First-principles data

a single Re adatom on Cu(111) (unreacted with the surface) was studied in PBEsol (remark: the same calculation in r2SCAN+rVV10 missed its lab check), where its binding energy against the free atom (positive if bound) equals 3.32 eV.
Within r2SCAN+rVV10, a single Mn adatom on monolayer MoSe2 (unreacted with the surface) (remark: this method missed its lab check) is found to have a binding energy against the free atom (positive if bound) of 0.88 eV.
Within rev-vdW-DF2, a single W adatom on α-cristobalite SiO2(101) with 2.4 OSiMe3 and 2.4 OH per nm² (unreacted adsorbed state) (remark: the same calculation in r2SCAN+rVV10 missed its lab check; may include a change of the surface itself; an atom lies within the surface; rests on an intact structure that is metastable against reacting with the surface) is found to have a binding energy against the free atom (positive if bound) of 0.48 eV.
Within PBEsol, a single Re adatom on Si(100)-(2×1), with one H on each dimer atom (including any reaction with the surface) (remark: the same calculation in r2SCAN+rVV10 missed its lab check; an atom lies within the surface; it reacts with the surface, and a lower structure may well be missing) is found to have a binding energy against the free atom (positive if bound) of 6.17 eV.
a Re adatom on bare MgO(100) (unreacted adsorbed state) was studied in PBEsol (remark: the same calculation in r2SCAN+rVV10 missed its lab check), where its binding energy against the free atom (positive if bound) equals 1.24 eV.